DFT results

A Pb_Al center in AlCuTe4Zn2 (I-42m, tetragonal) (1 out of 5) was studied in r²SCAN+rVV10, where its substitutional energy equals 1.60 eV.
A Ca_Nb center (6-fold site) in Nb3Si2 (P4/mbm, tetragonal) (1 out of 18) was studied in rMS-RPBEl (remark: doubtful: it includes the strain energy of another functional's geometry), where its substitutional energy equals 2.03 eV.
A Zn_In center in AsInS4 (I-4, tetragonal) (1 out of 5) was studied in r²SCAN, where its substitutional energy equals 1.35 eV.
Within r²SCAN, Si substituting for Ge (site 1 of 3) in Rh5Ge7 (I4mm) (1 in 21) is found to have a substitutional energy of -0.22 eV.
Within PET-OMat-S (machine-learned potential), an Al_Si center in CaPtRuSi2 (I-4m2, tetragonal) (1 out of 10) is found to have a substitutional energy of 0.41 eV.
Within PET-OMat-S (machine-learned potential), a Fe_Mn center (next to 12 Ni) in CoMn2Ni5 (P4/mmm, tetragonal) (1 out of 8) is found to have a substitutional energy of 0.09 eV.
A Fe_Ru center (site 3 of 3) in Al6NiRu5 (P4/mmm, tetragonal) (1 out of 20) was studied in LDA (remark: doubtful: it includes the strain energy of another functional's geometry), where its substitutional energy equals 0.81 eV.
Fe substituting for Pt in L12 Pt3In (Pm-3m) (1 in 24) was studied in SevenNet-l3i5 (machine-learned potential), where its substitutional energy equals 0.27 eV.